Calculations on Cl6LiNaPb2 (R3) with DFT-PBEsol yield an E_form of -1.43 eV atom⁻¹.